DFT results

Formula	Symmetry	System	Theory	Remark	Result
the gas-phase dissociation MeSO3H → CH3SO3 + H	-	parent molecule: methanesulfonic acid	CCSD(T)//ωB97X-D3(BJ)	not checked against measurements	bond dissociation energy at 0 K 4.63 eV
cubic gallium antimonide	F-43m	slip by 1/2[1-10] on the (111) plane, in the shuffle set, under 3% tensile strain along the plane's normal, counting the work against that constant stress	HSE06 on r²SCAN geometries	not checked against measurements; the cell has little or no gap	unstable stacking fault energy (relaxed only along the normal) 1058 mJ/m²
bare α-Al2O3(0001)	-	C atom (in C2H5; bonded to 2 H and C, and to Al of the surface) of reacted ZnEt2 (split into C2H5Zn (on O) and C2H5 (on Al)), coverage 0.73 per nm²	r²SCAN+rVV10	other products may be lower	bond length C-H 1.10 Å; bond length C-C 1.54 Å; bond length C-Al (to the surface) 1.97 Å; height above the adsorbate-free surface's top heavy atom 2.5 Å
amorphous In-Ga oxide (In:Ga = 2:1)	-	H atom (of a hydroxyl; nearest O at 0.973 and 2.25 Å; its O has Ga at 1.91 Å (which has 5 O), In at 2.32 Å (6 O)) at interstitial H (charge +1; as a hydroxyl; nearest metals Ga at 2.4 Å, In at 2.7 Å, Ga at 2.8 Å, Ga at 3.0 Å and In at 3.2 Å)	HSE06 on r²SCAN geometries	such values missed their lab check, which had only other elements; a learned potential made the glass	quadrupole coupling C_Q of ²H 0.276 MHz; field-gradient asymmetry η 0.09
GaN in the flat-layer P6_3/mmc-type hexagonal structure (planarity imposed), with Li on 4.17% and Zr on 8.33% of cation sites	-	stress-free, one quasi-random Ga42Zr4Li2N48 cell	HSE06 on r²SCAN+rVV10 geometries	not checked against measurements	energy relative to the wurtzite phase 365.2 meV per formula unit
gaseous IrOI2	-	name: diiodooxoiridium	PBE0-D3(BJ)//ωB97X-D3(BJ)	not checked against measurements; a ground state's spin is unsure	adiabatic ionization energy 8.79 eV
Al(acac) adsorbed on Al-terminated θ-CuAl2(001)	-	acac: acetylacetonate	r²SCAN+rVV10//rev-vdW-DF2	the same calculation in rev-vdW-DF2 missed its lab check; the surface itself rearranges	formation energy (against Al(s), CH4(g), H2O(g) and H2(g)) 3.68 eV
amorphous SiO2 surface carrying 4.1 × 10¹⁴ OH/cm²	-	band of the symmetric Si-Cl stretch of Cl bonded to Si (mixed with the motion of the slab's own bonds; skeletal bend at Si bonded to three Cl and O; one mode per cell) at the reacting site after the step O-H* + SiCl4 → O-SiCl3* + HCl, 1.5 nm² cell	PBEsol	not checked against measurements; one small patch, and a learned potential made the glass; the product may have lower forms; less sure, as it couples to atoms that were held	infrared intensity (per cell, field normal to the surface) 32 km/mol
H/NiAl(110) (Al–Ni-terminated surface)	-	1.4 H atoms/nm², most stable site	RPBE on rescaled rev-vdW-DF2 geometries	the same calculation in rev-vdW-DF2 missed its lab check on pure metals	adsorption energy (H taken from gaseous ½ H2, negative if exothermic) -0.21 eV
wurtzite GaN	P63mc	Ge on Ga's site next to interstitial H, charge 0, Cs symmetry, local vibrational mode: the 3rd highest of 3	PBEsol at r²SCAN's lattice	-	harmonic wavenumber 1212 cm-1
m-phase HfO2(001) contacted on both sides by TaN(001)	-	O atom (bonded to 2 Hf at 1.93 to 2.15 Å and 1 Ta at 2.11 Å; 2.0 Å into the monoclinic HfO2(001) from the electrode's outer plane) in a stack	LAK ΔSCF on r²SCAN geometries	atoms' shifts narrowly missed their lab check; one small model of the interface; the stack has a lower, rebuilt form; the shift's zero is unsure by a few tenths of an eV	core-level O 1s binding-energy shift (relative to the mean line 3 to 5.5 Å from the metal in the monoclinic HfO2(001)) -0.31 eV
Ga(C2H5)3 + CH3OH → Ga(C2H5)2(CH3O) + C2H6 (gas-phase protonolysis)	-	-	CCSD(T)//ωB97X-D3(BJ)	-	reaction enthalpy at 298 K -92.2 kJ/mol
a-In–Ga–Zn–O with cation ratio In:Ga:Zn = 2:1:1	-	O atom (bonded to 2 In, 1 Ga and 1 Zn; 2.83 Å from the defect) at interstitial H (charge -1; as H on metal; nearest metals Zn at 1.6 Å, In at 1.8 Å, In at 3.2 Å, In at 3.4 Å and Ga at 3.5 Å)	r2SCAN	not checked against measurements; a learned potential made the glass; usually not the lowest form at this charge; includes a lasting rearrangement of the glass; without the cell's charged background, about 0.2 eV higher per unit of positive charge; with the core hole its sign may differ	initial-state O 1s binding-energy shift (relative to its element's mean in the defect-free film) -0.01 eV; initial-state O 1s binding-energy shift (relative to the same atom without the defect) -0.17 eV
AlN (wurtzite), Ca content 16.7% and Ta content 8.33% of cation sites	-	stress-free, one quasi-random Al36Ca8Ta4N48 cell, single domain	PBEsol	not checked against measurements	piezoelectric constant e33 1.75 C/m²; piezoelectric constant e31 -0.56 C/m²; piezoelectric constant e15 -0.40 C/m²; piezoelectric constant e31,f of a clamped film -1.41 C/m²
amorphous Ga-Zn-O with Ga:Zn = 1:5	-	Zn atom (bonded to 4 O at 1.92 to 2.01 Å), defect-free, quenched sample 1	r²SCAN with semicore states	such values missed their lab check; a learned potential made the glass; the sign means little, as η is near 1	quadrupole coupling C_Q of ⁶⁷Zn -15.5 MHz
the gas-phase reaction Cu(acac)(N2) → Cu(acac) + N2	-	acac: acetylacetonato	PBE0-D3(BJ)	-	Cu-N distance to the leaving ligand in the reactant 1.797 Å; total Wiberg-Mayer bond order to the leaving ligand 0.47; relaxed force constant of the bond that breaks 199 N/m; Bader charge on the leaving ligand in the reactant -0.13 e; electronic dissociation energy to unrelaxed fragments 103 kJ/mol
an isolated pair of neutral S and Ar atoms	-	lowest electronic state found, spin-unrestricted	scalar-relativistic r²SCAN	-	expectation value of S² (2.8 Å apart) 2.01; expectation value of S² (3 Å apart) 2.01; expectation value of S² (3.25 Å apart) 2.01
TiN (100) surface, bare before adsorption, with 8.4 × 10¹⁴ O atoms/cm² adsorbed	-	removal of one surface atom as TiO2(g), 0.71 nm² cell	RPBE//r²SCAN+rVV10	not checked against measurements; a rebuilt layer, which a real surface needn't reach; an upper bound; the slab may be too thin	removal energy (at the easiest site found, with any ligands taken from the surface) 5.81 eV
nitrogen incorporated in place of oxygen in an amorphous oxide of In, Ga and Zn in the atomic ratio 2:2:1	-	at an O site originally bonded to In at 2.10 Å, In at 2.11 Å, In at 2.16 Å, In at 2.65 Å	r2SCAN	a learned potential made the glass; not checked against measurements, and a related check on crystals missed; a single hole may be bound too weakly; one site in one model	effective correlation energy U -0.13 eV
cubic RuTi	Pm-3m	substitutional tungsten impurity at the titanium site	optB86b-vdW on r²SCAN geometries	not checked against measurements	solution energy (against bulk W and bulk Ti) 1.80 eV
cubic ruthenium aluminide	Pm-3m	-	RPBE + defect scattering theory	not checked against measurements	residual resistivity per at.% of excess Ru (dilute limit, with Ru on Al's site as the compensating defect) 6.23 μΩ cm; residual resistivity per at.% of excess Al (dilute limit, with Al on Ru's site as the compensating defect) 7.25 μΩ cm
a bilayer of α-In2Se3 (fourfold side up) on α-In2Se3 (fourfold side down) in AbBcA BcAaB stacking	-	sites lettered from the bottom, anions in capitals	HSE06 on r²SCAN+rVV10 geometries	not checked against measurements	valence band maximum relative to the vacuum above (at 0.33 of the way from Γ to M) -5.507 eV; share of the valence band maximum on layer 1 from the bottom 50 %; share of the valence band maximum on layer 2 from the bottom 50 %; conduction band minimum relative to the vacuum above (at Γ) -4.135 eV; share of the conduction band minimum on layer 1 from the bottom 50 %; share of the conduction band minimum on layer 2 from the bottom 50 %
loss of a C atom from CNH* to the Si-terminated Mo3Si(110) surface, leaving NH* + C*	-	-	harmonic transition-state theory on RPBE//rev-vdW-DF2	-	log10 of the forward rate constant in s⁻¹ (200 °C) -5.6; log10 of the forward rate constant in s⁻¹ (300 °C) -2.7; log10 of the forward rate constant in s⁻¹ (400 °C) -0.7; log10 of the backward rate constant in s⁻¹ (300 °C, per site at unit coverages) 2.0
WOBr3 adsorbed on W(110)	-	-	rev-vdW-DF2	this method missed its lab check; a bond is so stretched that an adsorbate may be little more than its pieces; some starts fell apart, so it may be short-lived	adsorption energy (negative if bound) -5.34 eV; formation energy (against W(s), HBr(g), H2O(g) and H2(g)) -5.77 eV